Simulation summary

We ran DFT-PBEsol on Zn3CdMg2O6 (#8) (-2.25% strain along the [001] axis, no transverse cell relaxation) and found that its energy relative to the unstrained cell is 3.449 meV/atom and its uniaxial stress, positive in tension is -3.976 GPa.

We ran DFT-PBEsol on lonsdaleite (carbon) (#194) (under biaxial strain of +2% in the (0001) plane, other dimensions fixed) and found that its mean distance to the nearest neighbour is 1.559 Å, its shortest distance from C to its first shell of neighbours is 1.559 Å and its longest distance from C to its first shell of neighbours is 1.561 Å.

We ran PBE+D3(BJ) on In3GaSe2S2 (P3m1) and found that its elastic constant C13 is 11.82 GPa, its elastic constant C33 is 37.57 GPa, its elastic constant C44 is 9.09 GPa and its Poisson's ratio (Hill average) is 0.266.

We ran HSE06@PBE on hexagonal yttrium oxide (#164) and found that its theoretical smallest direct gap is 6.082 eV. As measured, Y2O3 (Ia-3) has a band gap of 5.6 eV (approximate).

When BST50 (#225) (under biaxial strain of +4.5% in the (001) plane, other dimensions fixed) is calculated with DFT-PBE, the energy relative to the unstrained cell is 53.39 meV/atom and the mean in-plane stress, positive in tension is 13.69 GPa.

When InSc2La2N5 (#12) is calculated with DFT-r2SCAN, the electron effective mass is 0.39 m_e.

We ran DFT (LDA) on a 2D sheet of molybdenum disulfide and found that its electron affinity is 4.42 eV.

When calcium nitride hydride (#187) (P = 6 GPa) is calculated with LAK, the hole mass (harmonic mean over directions) is 1.410 m_e.

When diplatinum silicide (#139) is calculated with DFT-PBEsol (remark: without LO-TO splitting), the highest zone-center phonon is 344 cm-1.

We ran CHGNet 0.3.0 (machine-learned potential) on Cu5W (#182) (sheared by +1.8% between the [1-100] and [11-20] axes) and found that its energy relative to the unstrained cell is 0.249 meV/atom and its shear stress is 0.360 GPa.

We ran DFT-PBEsol on TeSe (#123) ([110] axis strained uniaxially by -0.75%) and found that its theoretical band gap is 0.00 eV. In the lab, unstrained Se0.5Te0.5 (alloy, P3121) shows an optical gap of 0.75 eV (approximate, nominal composition, optical absorption).

We ran DFT-PBE on PbTiBa2O6 (#123) and found that its lattice constant a is 4.194 Å, its lattice constant c is 8.339 Å, its density is 7.082 g/cm³ and its mean distance to the nearest neighbour is 2.200 Å.

We ran DFT-PBE on a 2D sheet of calcium hydride chloride and found that its theoretical band gap is 4.13 eV.

When VTi2CN2 (#12) (under biaxial strain of -1.5% in the (100) plane, other dimensions fixed) is calculated with GFN1-xTB (tight binding), the energy relative to the unstrained cell is 6.126 meV/atom and the mean in-plane stress, positive in tension is -8.749 GPa.

When Ga6Te2Se3S (Cm) is calculated with PBE+D3(BJ), the formation energy is -0.48 eV/atom.

We ran DFT-PBEsol on Co4WNb (#216) ([001] axis strained uniaxially by -3%) (remark: doubtful) and found that its largest spin moment on one atom is 0.082 μB.